First-principles data

Compound; Symmetry; Case; experiment; Functional; Remark; Result
MnLaAsTe; I-4m2; -; -; r2SCAN+rVV10; -; "largest site-resolved magnetic moment 4.02 μ_B; μ_0M_s 0.00 T; energy of the lowest non-ferromagnetic order relative to the ferromagnetic state -391 meV per magnetic atom"
Ni3HgO4; P63/mmc; -; -; spin-polarised G0W0@HSE06 (with r2SCAN+U's spin-orbit coupling added); -; "conduction band edge spin splitting (HSE06+G0W0 with SOC) 0.00 eV; G0W0(HSE06) quasiparticle gap including SOC 1.81 eV; separation between the CBM and the lowest empty d state in spin-orbit-corrected one-shot GW starting from HSE06 3.69 eV"
(110)-oriented half-Heusler TiFeTe surface; -; nonmagnetic calculation; -; r²SCAN; -; surface energy 1.63 J/m2
SrC2; Pa-3; -; SrC2 (tetragonal, I4/mmm): formation enthalpy -84.5 kJ/mol (298 K); the RPA on formation and cohesion (on r2SCAN's orbitals); -; "E_coh (RPA) 5.44 eV/atom; energy of formation from the elements within the RPA -0.20 eV/atom"
Ru2Ag3As5; Cm; -; -; r2SCAN+rVV10; -; heat of formation -0.22 eV/atom
Nd2Tb4O10; P2/m; -; -; r2SCAN+rVV10; 4f moments left out; net spin moment 0.00 μ_B/atom
InCa; Pm-3m; -; -; r²SCAN; -; heat of formation -0.58 eV/atom
NiZn2Mg5Te8; Imm2; -; -; r²SCAN; -; net spin moment 0.00 μ_B/atom
WPt; Pmma; -; -; r²SCAN; -; εd of occupied Pt states -4.71 eV
AlTiTaO6; P21212; -; -; r²SCAN; -; heat of formation -3.25 eV/atom
Sr5O3; R-3m; -; -; r²SCAN; -; atomic volume 24.6 A^3/atom
PdTaY2S6; P21/m; -; -; r2SCAN+rVV10; -; heat of formation -1.58 eV/atom